## tetragonal HfNi2B2 (100) (No. 139), thickness t = 8.5 Å
r2SCAN results
surface energy: 3.29 J m⁻²

## tetragonal Hf2Au3Cu (110) (No. 99), thickness t = 9.8 Å
PET-MAD-S 1.6 (machine-learned potential) results
surface energy: 1.43 J m⁻²

## Co5NiGa6 (Cmmm), (010) surface, 12.0 Å film
WC results
remark: doubtful: it includes the strain energy of another functional's geometry
surface energy: 1.56 J m⁻²

## orthorhombic Mg2GeO4 (010) (No. 55), thickness t = 13.5 Å
r2SCAN results
remark: doubtful: the reference from which the result counts may be unsound
surface energy: 1.42 J m⁻²

## La2YSc (R3m), (11-20) surface, 7.0 Å film
HSE06 results
remark: doubtful: it includes the strain energy of another functional's geometry
surface energy: 0.86 J m⁻²

## orthorhombic W6Mo (010) (No. 69), thickness t = 8.9 Å
AM05 results
remark: doubtful: it includes the strain energy of another functional's geometry
surface energy: 3.66 J m⁻²

## orthorhombic Pd3As2 (010) (No. 72), thickness t = 20.5 Å
PET-MAD-S 1.6 (machine-learned potential) results
surface energy: 0.69 J m⁻²

## tetragonal Ti2Ni (101) (No. 139), thickness t = 14.2 Å
r2SCAN results
surface energy: 2.43 J m⁻²